{"compound": "Ta₃NbC₂N₂", "space_group": "Pmm2", "method": "DFT-r2SCAN", "volume [Å^3/atom]": 11}
{"compound": "Sr₂IrZn", "space_group": "R3m", "method": "DFT-HSE06", "volume [Å^3/atom]": 33}
{"compound": "stannite-type Cu₂CdGeTe₄", "system": "+1.6% uniaxial strain along [001]", "method": "DFT (LDA)", "volume [Å^3/atom]": 28}
{"compound": "RhCu₂Zn₃", "space_group": "P4/mmm", "method": "DFT-PBEsol", "volume [Å^3/atom]": 13}